At the MACE-MPA-0 (machine-learned potential) level, Au1 Co4 Ru4 (I4/mmm) shows a formation energy of 0.23 eV/atom.
At the r2SCAN level, a neutral missing germanium atom (4-fold site) in Ge2 Nb1 Ni1 (P4/nmm) (32-atom simulation cell) shows a density of states within about 0.4 eV of the Fermi level of 0.544 states/eV per atom, a spin polarisation near the Fermi level of -9.44 % and a largest spin moment on one atom of 0.344 μB.
According to r2SCAN, Cs1 K1 Na2 Te2 (C2/m) has a calculated widest gap near the Fermi level of 2.544 eV and a calculated gap between filled and empty levels of 2.544 eV.
According to r²SCAN+SOC, Cu2 Ir1 Mg3 (P$\bar{3}$m1) has a density of states within about 0.4 eV of the Fermi level of 0.305 states/eV per atom.
At the r²SCAN+D3(BJ)-ATM level, Be1 Cd2 O3 (Cmc2$_{1}$) shows a mean electron effective mass of 0.25 m_e.
According to vdW-DF-cx, the (010) surface plane of Al1 Ga2 P3 (Cc) (d$_{slab}$ = 11.6 Å) (remark: doubtful: it includes the strain energy of another functional's geometry) has a surface energy of 1.08 J/m2.
According to HSE06, the (10$\bar{1}$0) surface plane of Bi2 Sn1 Zr6 (P$\bar{6}$2m) (d$_{slab}$ = 6.7 Å) has a work function of 3.73 eV.
At the r2SCAN level, Ba1 Co1 La2 (R3m) shows a lattice constant a of 4.151 Å and a lattice constant c of 29.97 Å.
According to LDA, aluminum replacing gallium in Co2 Ga1 Zr5 (I4/mcm) (on 1 of 4 sublattice sites) has a density of states within about 0.4 eV of the Fermi level of 1.212 states/eV per atom.
At the r²SCAN+D3(BJ) level, bismuth replacing zirconium in Se4 Ti1 Zr1 (P2/m) (on 1 of 4 sublattice sites) shows a lattice constant a of 5.985 Å, a lattice constant b of 3.714 Å, a lattice constant c of 6.473 Å, a mean distance from the doped site to its 6 nearest neighbours of 2.847 Å and a change in volume per atom of 1.274 %.
According to CHGNet 0.3.0 (machine-learned potential), the (11$\bar{2}$0) surface plane of LiNbO3-type LiUO$_{3}$ (d$_{slab}$ = 5.4 Å) has a surface energy of 0.74 J/m2.
At the EAM (force field) level, CoAg (P-3m1) shows an elastic constant C44 of 40.73 GPa, a Poisson's ratio (Hill average) of 0.350, a longitudinal speed of sound in a polycrystal of 4.583 km/s, a transverse speed of sound in a polycrystal of 2.203 km/s and an elastic Debye temperature of 304.0 K.
At the HSE06 level, a (11$\bar{2}$0)-cut slab of Au1 Fe1 Pt2 (thickness ≈ 8 Å, Ag substituted for the outermost Au) shows a calculated band gap of 0.00 eV.
According to r2SCAN, a neutral W-on-V antisite in V2WSi6 (C222) (36-atom cell, from the pure elements) has a formation energy of 0.60 eV.
According to PBEsol, the (010) surface plane of lithium metaplumbate (C2/c) (d$_{slab}$ = 13.9 Å) has a surface energy of 1.43 J/m2.
At the HSE06 level, a neutral native rubidium interstitial in Co1 H6 Rb3 (Fm$\bar{3}$m) (40-atom supercell, referenced to the pure elements) (remark: doubtful: it includes the strain energy of another functional's geometry) shows a formation energy of 5.51 eV.